Calculated properties

[HSE06 hybrid DFT] Cs2Pt3Se4 in Fmmm: theoretical band gap = 2.16 eV
[HSE06 hybrid DFT] KCuMnBr5 (potassium copper manganese bromide) in C2/c, monoclinic: theoretical band gap = 0.81 eV
[HSE06 hybrid DFT] Fe24LiK6S26Cl in Pmm2, orthorhombic: theoretical band gap = 1.54 eV
[HSE06 hybrid DFT] C3H4N4O2 in P2_1/c, monoclinic: theoretical band gap = 6.33 eV
[HSE06 hybrid DFT] TiCeSbO6 in P312, trigonal: theoretical band gap = 2.49 eV
[HSE06 hybrid DFT] Ba3CaU2S9 (barium calcium uranium sulfide) in P-3m1, trigonal: theoretical band gap = 2.13 eV
[HSE06 hybrid DFT] V2MoTe6 (vanadium molybdenum telluride) in C2/m, monoclinic: theoretical band gap = 0.00 eV
[r²SCAN+rVV10] C8H6N2S3 in P2_1/c, monoclinic: theoretical band gap = 1.88 eV
[HSE06 hybrid DFT] YTiS3 in Pnma: theoretical band gap = 1.17 eV
[HSE06 hybrid DFT] SnZrCaBaO6 in F-43m, cubic: theoretical band gap = 5.65 eV
[HSE06 hybrid DFT] LaH2I in R-3m, rhombohedral: theoretical band gap = 3.02 eV
[HSE06 hybrid DFT] LaAgSn2Te4 (lanthanum silver tin telluride) in P2/m, monoclinic: theoretical band gap = 0.76 eV
[r2SCAN meta-GGA] intermetallic Sr2YZn6 in P6/mmm, hexagonal: theoretical band gap = 0.00 eV
[HSE06 hybrid DFT] NiPdF6 (nickel palladium fluoride) in R-3, rhombohedral: theoretical band gap = 3.36 eV
[r²SCAN+rVV10] CuGaBr4 in P-42c: theoretical band gap = 2.00 eV
[r2SCAN meta-GGA] RaPaP2O8 in C2/c, monoclinic: theoretical band gap = 1.18 eV
[HSE06 hybrid DFT] LiIn5O8 in F-43m: theoretical band gap = 2.47 eV
[r2SCAN meta-GGA] Mn2Fe4Ga2C (manganese iron gallium carbide) in P4/mmm, tetragonal: theoretical band gap = 0.00 eV
[HSE06 hybrid DFT] Cs3K(TeO3)2 in P-3m1: theoretical band gap = 4.64 eV
[r2SCAN meta-GGA] LaZnSbO in R-3m: theoretical band gap = 0.50 eV
[r2SCAN meta-GGA] Ni8As2P in C2/m, monoclinic: theoretical band gap = 0.00 eV
[HSE06 hybrid DFT] C15H9Br3N2O4S in P-1, triclinic: theoretical band gap = 3.41 eV
[HSE06 hybrid DFT] Rb2TlAlO4 in I-4: theoretical band gap = 3.32 eV
[r2SCAN meta-GGA] intermetallic Hf2ZrMo in P4/mmm, tetragonal: theoretical band gap = 0.00 eV